Simulation summary

formula	case	theory	remark	defect formation energy, q = +1 [eV]
H_O in a-SnZnO (Sn:Zn = 2:1)	mean over sites, Fermi level at the conduction band minimum, against ½O2 and ½H2	HSE06	a learned potential made the glass; not checked against measurements	2.68